First-principles data

formula  symmetry  system  functional  remark  result
bixbyite In₂O₃  -  S on the O site, charge +3, spin 1/2, about C1 symmetry, nucleus: In with 6 O at 2.11 to 2.22 Å, 4.84 Å from the atom with the most spin  HSE06  this charge is never the stable one  indium-115 quadrupole coupling constant eQV_zz/h -110 MHz; nuclear quadrupole coupling asymmetry η 0.44; Voronoi spin population of the atom 0.000 electrons; s contribution to the site's PAW-sphere spin magnetisation -0.003 electrons; d-projected spin magnetization within the atom's PAW sphere 0.004 electrons
InGaZnO₄  P2/m, no. 10  vacancy on the In sublattice, Ga and Zn ordered in rows, charge -2, spin 1/2, on the In site with 6 O at a mean 2.19 Å, about Cs symmetry, nucleus: In with 6 O at 2.13 to 2.23 Å, 5.07 Å from the atom with the most spin, mean of 2 alike  HSE06  the sign means little, as η is near 1  indium-115 quadrupole coupling constant eQV_zz/h 153 MHz; nuclear quadrupole coupling asymmetry η 0.97